Computed values

Q: What does optB88-vdW//rev-vdW-DF2 give for the decomposition of surface-bound HCHO to surface-bound HCO and H on Ru(0001) with 2.9 coadsorbed PF3 per nm² (1.02 nm² cell) (remark: the same calculation in rev-vdW-DF2 missed its lab check on clean surfaces' barriers; any barrier to entering the layer is left out)?
A: The apparent activation energy relative to the gas-phase reactant is -1.15 eV.

Q: What does rev-vdW-DF2 give for the reaction CH3OH* → CH3* + OH* on Mo(321) precovered with 7.2 Cl per nm² (1.11 nm² cell) (remark: this method missed its lab check on clean surfaces' barriers; any barrier to entering the layer is left out)?
A: The apparent activation energy relative to the gas-phase reactant is 0.00 eV.

Task: estimate the RPBE//rev-vdW-DF2 result for the reaction Rh(EtCp)(cod)* → Rh(EtCp)* + cod* on Rh(111) precovered with 5.7 NH per nm² (1.57 nm² cell, cod: 1,5-cyclooctadiene) (remark: the barrier may be too high, as the path starts above the reactants' lowest state; DFT didn't follow the whole path).
Answer: apparent activation energy relative to the gas-phase reactant 3.60 eV

Task: estimate the r2SCAN+rVV10//rev-vdW-DF2 result for Ir(acac)(CO)2(ads) → Ir(CH3C(O)CC(CH3)O)(CO)2(ads) + H(ads) on Ir(111) at a preadsorbed Al coverage of 11.2 nm⁻² (1.61 nm² cell, acac: acetylacetonate) (remark: the same calculation in rev-vdW-DF2 missed its lab check on clean surfaces' barriers; the barrier may be far too high, as the path may not begin at the reactant's lowest pose; the surface itself rearranges; the search may have missed a lower arrangement of the layer; the barrier may be too low, as DFT didn't follow the whole path).
Answer: apparent activation energy relative to the gas-phase reactant -3.10 eV

Q: What does rev-vdW-DF2 give for the elementary step Si3H8* → SiH3SiH2* + SiH3* on the Si-terminated C54-TiSi2(111) slab bearing 4.4 CH3CH(CH3)O species per nm² (1.36 nm² cell) (remark: this method missed its lab check on clean surfaces' barriers; the layer has a lower arrangement that the search missed; the saddle has no imaginary mode on a rigid slab; the surface itself rearranges; counts from the reactant's rearranged layer; the top may be too high, as its layer is in a higher form than the reactant's; the search may have missed a lower arrangement of the layer)?
A: The apparent activation energy relative to the gas-phase reactant is 2.11 eV.

Task: estimate the RPBE//rev-vdW-DF2 result for the reaction CH3CH(CH3)CH3* → CH3CH(CH2)CH3* + H* on Al-terminated Ni2Al3(10-11).
Answer: apparent activation energy relative to the gas-phase reactant 1.45 eV

Q: What does RPBE//rev-vdW-DF2 give for Ni(CH2CHCH2)2* → Ni(CH2CHCH2)(CH2CHCH)* + H* on Ni/Si-terminated NiSi(111) with 5.2 preadsorbed CH3 per nm² (1.16 nm² cell) (remark: the surface itself rearranges; the layer rearranges into a higher form than its reference, and a lower one may exist)?
A: The apparent activation energy relative to the gas-phase reactant is 3.47 eV.